transition-state theory on optB88-vdW//r2SCAN+rVV10 gives H2O adsorbed on a full inhibitor layer of iodoethane (bound by EtI → C2H5* + I*; 1.7 per nm²) on amorphous HfO2 with 6.7 OH per nm² (1.19 nm² cell) (remark: r2SCAN+rVV10 missed its lab check on layers' densities and losses; one patch of a glass that a learned potential made) a Arrhenius activation energy of molecular desorption (250 °C) of 0.62 eV, a log10 of the rate constant of molecular desorption in s⁻¹ (150 °C) of 8.8, a log10 of the rate constant of molecular desorption in s⁻¹ (250 °C) of 10.2, a log10 of the rate constant of molecular desorption in s⁻¹ (350 °C) of 11.2 and a log10 of the rate constant of molecular desorption in s⁻¹ (450 °C) of 11.8.